Formula; System; Functional; Remark; +2/+1 CTL referenced to the VBM of amorphous InGa3Zn2O8 [eV]
O vacancy near the amorphous HfO2/amorphous InGa3Zn2O8 interface; 1.7 Å into the amorphous InGa3Zn2O8 from interface 2, at a site bonded to 2 Ga + 1 In + 1 Zn; TASK; "one site in one model; one charge is only metastable; the glass itself may hold the carrier; a nearby site is lower; a lower state of another sort isn't counted; not converged with the cell's size; a lower structure may be missing; the same calculation in HSE06 missed its lab check"; 2.87